DFT results

Crystal	Space group	Method	Remark	Calculated band-gap energy [eV]
VNbTaO6	P42nm, No. 102	DFT-r2SCAN	not the ground state; doubtful: the gap is so narrow that the bands may be crossed or inverted	0.04